DFT results

[ωB97M-V/SMD//B3LYP-D4 with no outer waters] H2P2O7 dianion in water, singlet, protonated at phosphoryl O ×2; ligand, in any protonation state: pyrophosphate: intrinsic atomic orbital (IAO) charge of the most negative donor atom = -1.14 e, IAO partial charge of the most positively charged hydrogen atom = 0.428 e
[r2SCAN + Boltzmann transport] intermetallic PdBi (space group P63/mmc) (remark: this method missed its lab check): electrical resistivity due to phonon scattering at 373 K, current along a = 13.2 micro-ohm cm, phonon-limited electrical resistivity along c at 373 K = 17.0 micro-ohm cm, average electrical resistivity over crystal directions at 373 K, phonon scattering only = 14.3 micro-ohm cm
[HISS] O-site H (H_O) in an amorphous InGaZnO4 model cooled at 270 K/ps, site mean, EF set to the CBM, μ values = ½E(O2) and ½E(H2) (remark: a learned potential made the glass; not checked against measurements; some of its traps are shallow in r2SCAN, and may ionise in a larger cell): charged-state formation energy (q = -1) = 4.38 eV
[HSE06] a-Al2O3/a-SiO2 stack, Si atom (bonded to 3 O at 1.62 to 1.64 Å; 1.5 Å from the defect's centre; 5.5 Å into the amorphous SiO2 from the interface) at an O vacancy (charge 0; 5.9 Å into the amorphous SiO2 from the interface) in a stack (remark: one small model of the interface): IAO partial charge on Si in the ground state = 1.43 e
[r2SCAN+rVV10] CaZrO3 with the perovskite structure, (111) film, +2% epitaxial strain, P21/c structure (remark: not checked against measurements): energy of the strained cell relative to the stress-free cell = 34.0 meV per formula unit, mean in-plane stress σ∥ (tension positive) = 4.2 GPa
[r2SCAN molecular dynamics] clean Ru(0001) surface after addition of 1.3 H/nm², recoil ejection of H from the surface, 3.067 eV primary knock-on atom H in the topmost position, 3 H–Ru bonds to the slab, directed along the normal toward vacuum, 0.76 nm² cell, 0 K, one simulation: restoring force on the hydrogen atom at t = 2.29 fs = 1.75 eV/Å, restoring force on the hydrogen atom at t = 5 fs = 1.99 eV/Å, restoring force on the hydrogen atom at t = 8.83 fs = 1.09 eV/Å, restoring force on the hydrogen atom at t = 13.66 fs = 0.47 eV/Å, restoring force on the hydrogen atom at t = 22.12 fs = 0.17 eV/Å
[HSE06 (relaxed in HSE06)] nitrogen-on-oxygen substitutional defect in Ga2O3 (amorphous), at the position of a host O atom formerly bound to Ga (1.81 Å), Ga (1.89 Å) and Ga (1.90 Å) (remark: a learned potential made the glass; not checked against measurements, and a related check on crystals missed; one site in one model): correlation energy U = -0.04 eV
[r2SCAN-D4//ωB97X-D3(BJ)] gaseous TaMe4, name: tetramethyltantalum (remark: not checked against measurements; a structure keeps a stray imaginary mode): vertical ionisation energy (VIE) = 5.95 eV, IE_ad = 5.52 eV, EA (vertical) = 0.08 eV, adiabatic EA = 0.13 eV
[r2SCAN+rVV10] amorphous SiO2 with 4.1×10¹⁴ OH/cm², reaction [C6H5O3P]H* + MoCl5 → [C6H5O3P]MoCl4* + HCl at a full inhibitor layer of phenylphosphonic acid (bound by PhPO3H2 + OH* → PC6H6O3* + H2O; 3.4 per nm²), less one molecule per cell,, 1.45 nm² of surface per supercell (remark: not checked against measurements; a chelated product may be lower; one patch of a glass that a learned potential made; the slab has a lower form): ΔE_rxn (separated reactants → separated products) = 0.47 eV
[HISS] Ge, Sb–vacancy pair (E center) (Sb_{Ge}–V_{Ge}), net magnetization 1 μB (q = -2), 0 μB (q = -3) (remark: such values missed their lab check): relaxation energy in charge state -2, from the equilibrium geometry of charge state -3 = 0.09 eV, SHR in charge state -2, from the geometry of charge state -3 = 7.9, accepting-mode phonon energy ħΩ for charge state -2, along the -2/-3 configuration coordinate = 11 meV, relaxation energy in charge state -3, from the equilibrium geometry of charge state -2 = 0.12 eV, SHR in charge state -3, from the geometry of charge state -2 = 9.9, accepting-mode phonon energy ħΩ for charge state -3, along the -2/-3 configuration coordinate = 12 meV
[HSE06 (partly with r2SCAN force constants) + T-matrix and Boltzmann transport] 4H-SiC (space group P63mc), S dopant on a C site, 4H, C(h) site, neutral defects at 1×10²⁰ cm⁻³, directionally averaged (remark: the same calculation in r2SCAN missed its lab check; from a small supercell, whose images affect the defect strongly): loss of lattice thermal conductivity (LTC) at 300 K = 45 %, added lattice thermal resistivity Δ(1/κL) at 300 K = 1.7 m K/kW
[DD-PBE0 on HSE06 geometries] beta-Si3N4, Al-C pair (Al_{Si}–C_{Si}), charge 0, spin 1/2, about C1 symmetry, nucleus: Si with 4 N at 1.72 to 1.74 Å, 1.72 Å from the atom with the most spin, the lower in isotropic coupling's size of 2 such: atomic spin population (Voronoi partitioning) = 0.011 electrons